* Mo$_{12}$NiPtGa$_{2}$ (Fm$\bar{3}$, no. 202): GGA-PBEsol DOS near E$_{F}$ (about ±0.4 eV) 0.717 states/eV per atom, mixing energy relative to Mo$_{6}$PtGa and Mo$_{6}$NiGa in the Pm$\bar{3}$ structure -0.896 meV atom⁻¹
* IrCoNi$_{4}$Al$_{6}$ (I4mm, no. 107), Ni$_{\mathrm{Al}}^{0}$ (next to 6 Al, 2 Co, 2 Ir and 4 Ni), 24-atom cell: GGA-PBEsol DOS near E$_{F}$ (about ±0.4 eV) 0.601 states/eV per atom
* TiRu6Al5 (I4/mmm): GGA-PBEsol DOS near E$_{F}$ (about ±0.4 eV) 0.702 states/eV per atom
* Ti$_{4}$GaAlN$_{2}$ (P$\bar{6}$m2, no. 187), V$_{\mathrm{Ti}}^{0}$ (site 2 of 2), 32-atom cell: r²SCAN+SOC DOS near E$_{F}$ (about ±0.4 eV) 0.387 states/eV per atom